Task: estimate the r2SCAN meta-GGA result for rubidium carbodiimide (Rb$_{2}$CN$_{2}$) [C2/m].
Answer: formation energy -0.56 eV per atom

Task: estimate the r2SCAN meta-GGA result for Mg$_{7}$Zr$_{2}$ [P$\bar{3}$1m].
Answer: magnetisation 0.14 T and spin polarisation at Fermi level 9 %

Q: What does r2SCAN meta-GGA give for Fr$_{2}$TaPo$_{3}$O$_{12}$ [R$\bar{3}$m]?
A: The reflectance (450 nm) is 18 %, the reflectance (550 nm) is 16 %, the reflectance (633 nm) is 16 % and the reflectance (650 nm) is 17 %.

Q: What does r2SCAN+U give for CaMg$_{14}$CoO$_{16}$ [Pmmm]?
A: The electron density of states mass is 20 m_e, the effective density of conduction states at 300 K is 2.2e+21 per cm³, the distance to the next conduction band of its spin is 0.76 eV, the hole mass is 25 m_e, the hole density of states mass is 11 m_e and the effective density of valence states at 300 K is 9.2e+20 per cm³.

Q: What does r2SCAN+rVV10 give for BiSnTe2 [Cmcm]?
A: The interband ε2 (3 eV) is 12 and the interband ε2 (5 eV) is 2.8.

Task: estimate the r2SCAN+rVV10 result for RaSrMgSb$_{2}$ [Cmc2$_{1}$].
Answer: volume 36.4 Å³ per atom

Q: What does r2SCAN meta-GGA give for Ca3Zr2TaN6 [C2/m]?
A: The mean Bader charge (Ca) is 1.40 e, the mean Bader charge (Zr) is 2.25 e, the mean Bader charge (Ta) is 2.47 e and the mean Bader charge (N) is -1.86 e.

Task: estimate the r2SCAN meta-GGA result for BaB5O7F3 [Cmc21].
Answer: electron mass (along b) 0.57 m_e, electron mass (along c) 0.68 m_e and electron mass (along a) 0.72 m_e